First-principles data

Formula & Case & Functional & Remark & Transition-state energy relative to the gas-phase reactant [eV] & Transition-state destabilization relative to the clean surface, both energies referenced to the gas (positive = less stable) [eV] \\
\hline
reaction Ru(CH3)Cp(CO)2* → Ru(CH2)Cp(CO)2* + H* on Ru(0001) precovered with 7.5 NH per nm² & 1.59 nm² cell & RPBE//rev-vdW-DF2 & the layer has a lower arrangement that the search missed & 1.87 & 1.88 \\